- RuO3 adsorbed on the Al-terminated RuAl(100) surface: RPBE//rev-vdW-DF2 (remark: the same calculation in rev-vdW-DF2 missed its lab check on binding energies) ΔG_ads (harmonic approximation, 200 °C, 10 Pa) -3.85 eV, ΔG_ads (harmonic approximation, 300 °C, 10 Pa) -3.56 eV, ΔG_ads (harmonic approximation, 400 °C, 10 Pa) -3.27 eV
- BH2F on Mo(110): rev-vdW-DF2 (remark: this method missed its lab check on binding energies) ΔG_ads (harmonic approximation, 200 °C, 10 Pa) -0.83 eV, ΔG_ads (harmonic approximation, 300 °C, 10 Pa) -0.57 eV, ΔG_ads (harmonic approximation, 400 °C, 10 Pa) -0.32 eV
- MoI4 on Si-terminated tetragonal MoSi2(112): rev-vdW-DF2 (remark: this method missed its lab check on binding energies; some starts fell apart, so it may be short-lived) ΔG_ads (harmonic approximation, 200 °C, 10 Pa) -1.97 eV, ΔG_ads (harmonic approximation, 300 °C, 10 Pa) -1.68 eV, ΔG_ads (harmonic approximation, 400 °C, 10 Pa) -1.39 eV
- SiCl3OCH(CH2N(CH3)2)(CH3) fragment on Ni–Si-terminated NiSi (111): optB88-vdW//rev-vdW-DF2 (remark: the same calculation in rev-vdW-DF2 missed its lab check on binding energies) ΔG_ads (harmonic approximation, 200 °C, 10 Pa) -0.07 eV, ΔG_ads (harmonic approximation, 300 °C, 10 Pa) 0.23 eV, ΔG_ads (harmonic approximation, 400 °C, 10 Pa) 0.53 eV
- HMe-amd adsorbed on Co(0001), HMe-amd: N,N'-dimethylacetamidine: r2SCAN+rVV10//rev-vdW-DF2 (remark: the same calculation in rev-vdW-DF2 missed its lab check on binding energies) ΔG_ads (harmonic approximation, 200 °C, 10 Pa) -0.25 eV, ΔG_ads (harmonic approximation, 300 °C, 10 Pa) 0.06 eV, ΔG_ads (harmonic approximation, 400 °C, 10 Pa) 0.37 eV
- PH3 adsorbed on Co/Si-terminated CoSi2(110): optB88-vdW//rev-vdW-DF2 (remark: the same calculation in rev-vdW-DF2 missed its lab check on binding energies) ΔG_ads (harmonic approximation, 200 °C, 10 Pa) -0.19 eV, ΔG_ads (harmonic approximation, 300 °C, 10 Pa) 0.04 eV, ΔG_ads (harmonic approximation, 400 °C, 10 Pa) 0.27 eV
- SiCl3N(CH3)2 on the Sc/Si-terminated ScSi(010) surface (c < a < b setting): rev-vdW-DF2 (remark: this method missed its lab check on binding energies; some starts fell apart, so it may be short-lived) ΔG_ads (harmonic approximation, 200 °C, 10 Pa) 0.31 eV, ΔG_ads (harmonic approximation, 300 °C, 10 Pa) 0.57 eV, ΔG_ads (harmonic approximation, 400 °C, 10 Pa) 0.83 eV
- Si-terminated TiSi(210) slab with SiI4 adsorbed (bulk axes b < c < a): rev-vdW-DF2 (remark: this method missed its lab check on binding energies; an adsorbate has partly split; some starts fell apart, so it may be short-lived) ΔG_ads (harmonic approximation, 200 °C, 10 Pa) -1.67 eV, ΔG_ads (harmonic approximation, 300 °C, 10 Pa) -1.42 eV, ΔG_ads (harmonic approximation, 400 °C, 10 Pa) -1.17 eV
- cyclo[C(CHCH2)CHCHCHCHCH] adsorbed on Ru(10-11): optB88-vdW//rev-vdW-DF2 (remark: the same calculation in rev-vdW-DF2 missed its lab check on binding energies) ΔG_ads (harmonic approximation, 200 °C, 10 Pa) -2.29 eV, ΔG_ads (harmonic approximation, 300 °C, 10 Pa) -1.97 eV, ΔG_ads (harmonic approximation, 400 °C, 10 Pa) -1.65 eV
- c-CH(CH3)CH2CH2CH2CH2 on HfN(100) with mixed Hf/N termination: rev-vdW-DF2 (remark: this method missed its lab check on binding energies; the program warned about an electronic state) ΔG_ads (harmonic approximation, 200 °C, 10 Pa) 0.63 eV, ΔG_ads (harmonic approximation, 300 °C, 10 Pa) 0.87 eV, ΔG_ads (harmonic approximation, 400 °C, 10 Pa) 1.11 eV
- RhCp(CO)2 adsorbed on Rh(211): optB88-vdW//rev-vdW-DF2 (remark: the same calculation in rev-vdW-DF2 missed its lab check on binding energies; a bond is so stretched that an adsorbate may be little more than its pieces) ΔG_ads (harmonic approximation, 200 °C, 10 Pa) -3.26 eV, ΔG_ads (harmonic approximation, 300 °C, 10 Pa) -2.96 eV, ΔG_ads (harmonic approximation, 400 °C, 10 Pa) -2.66 eV
- cyclo[CH2CH2CH2CH2CHCH] adsorbed on N/Ti-terminated TiN(100): optB88-vdW//rev-vdW-DF2 (remark: the same calculation in rev-vdW-DF2 missed its lab check on binding energies) ΔG_ads (harmonic approximation, 200 °C, 10 Pa) 0.42 eV, ΔG_ads (harmonic approximation, 300 °C, 10 Pa) 0.66 eV, ΔG_ads (harmonic approximation, 400 °C, 10 Pa) 0.90 eV